Computed values

[r²SCAN] RuO2 (space group P4_2/mnm), F bound to the Ru vacancy, F with 2 Ru and 2 O neighbors, host O shifted to off-lattice positions (remark: run without spin, though r2SCAN would give the crystal moments): Bader charge of F = -0.63 e, Bader volume of F = 11.7 Å³
[binary-encounter-Bethe (BEB) theory on G0W0 levels//ωB97X-D3(BJ)] gaseous HCO, name: formyl radical (remark: not checked against measurements): electron-impact ionization rate coefficient (Maxwellian electrons, kT = 2 eV) = 6.9e-17 m³/s, electron-impact ionization rate coefficient (Maxwellian electrons, kT = 3 eV) = 5.3e-16 m³/s, electron-impact ionization rate coefficient (Maxwellian electrons, kT = 5 eV) = 3.5e-15 m³/s, electron-impact ionization rate coefficient (Maxwellian electrons, kT = 10 eV) = 2e-14 m³/s
[RPBE on r2SCAN geometries] Nb2N (space group P-31m), Zn_Nb defect (remark: not checked against measurements): solution energy (against bulk Zn and bulk Nb) = 2.18 eV
[r²SCAN] SiC (space group P6_3mc), substitutional B on the Si site at the C core of the basal 90° Shockley partial dislocation, 4H polytype, Burgers vector 1/3⟨1-100⟩, line along ⟨11-20⟩, glide plane (0001), core structure: glide set, with the single-period reconstruction, one defect per 12.3 Å of line (remark: this method missed its lab check in Si): binding energy to the dislocation (positive if they attract, charge -1) = 0.54 eV, binding energy to the dislocation (positive if they attract, charge 0) = 1.37 eV